crystal  symmetry  method  remark  result
KVO2(SO4)·H2O  P212121  r2SCAN meta-GGA  -  H–O nearest-neighbor distance 0.97 Å; S–O nearest-neighbor distance 1.45 Å; V–O nearest-neighbor distance 1.59 Å; K–O nearest-neighbor distance 2.73 Å
CdAgTlCl6  P-31c  r2SCAN+rVV10  -  centroid of the occupied Cd 4d PDOS (E_VBM = 0) -7.41 eV; Cl 3p orbital occupancy per atom 5.5; centroid of the occupied Cl 3p PDOS (E_VBM = 0) -2.39 eV
Pt9Sc2Ba  R-3m  r2SCAN meta-GGA  -  reflectance at 450 nm 60 %; reflectance at 550 nm 62 %; reflectance at 633 nm 66 %; reflectance at 650 nm 66 %
zinc acetate dihydrate  C2/c  r2SCAN+rVV10  -  average QTAIM atomic volume of Zn 9.7 Å^3; average QTAIM atomic volume of H 4.4 Å^3; average QTAIM atomic volume of C 8.1 Å^3; average QTAIM atomic volume of O 16.5 Å^3
Na3Sc3TiS8  R-3m  r2SCAN meta-GGA  -  energy spacing of the two uppermost valence bands 0.00 eV
GaCuIrMg3Y3  P-6  r2SCAN meta-GGA  metallic, and in good metals electrons carry most of the heat  bulk/shear modulus ratio 2.20; longitudinal speed of sound 4.44 km/s; S-wave velocity V_S 2.36 km/s; average acoustic velocity 2.64 km/s; Debye temperature 282 K; κ_L,min 0.66 W m⁻¹ K⁻¹
C12H13F3N2O5  P1  r2SCAN+rVV10  -  H–N nearest-neighbor distance 1.02 Å; H–O nearest-neighbor distance 1.04 Å; C–H nearest-neighbor distance 1.08 Å; C–O nearest-neighbor distance 1.21 Å; C–F nearest-neighbor distance 1.34 Å; C–N nearest-neighbor distance 1.34 Å
Ga8CuMg2  P4/mmm  r2SCAN meta-GGA  -  CIE 1976 lightness 93; CIE a* 1; color parameter b* 0.00; chroma C* 1
Ti3PbBa4O12  Im-3m  r2SCAN shifted to the HSE06 gap  -  refractive index extrapolated to infinite wavelength 2.25; ε_∞ 5.06; index of refraction at 589 nm 2.34; V_d 18; direct absorption onset at α = 1 μm⁻¹ 3.56 eV; calculated excess of the optical onset over the energy gap 0.62 eV
ZrTiTe4  C2/m  r2SCAN+rVV10  -  Ti–Te nearest-neighbor distance 2.80 Å; Zr–Te nearest-neighbor distance 2.88 Å
C2H6ONCl  P21/m  HSE06 hybrid DFT  -  calculated band gap 5.8 eV
Cu3NbTeSe3  R3m  HSE06 hybrid DFT  -  calculated band gap 1.9 eV